{"compound": "Sc4CO3", "space_group": "Pm-3m", "method": "r2SCAN", "Sc-3d N(E_F) per eV per Sc atom": 0.51, "C-2p N(E_F) per eV per C atom": 0.093, "O-2p N(E_F) per eV per O atom": 0.047}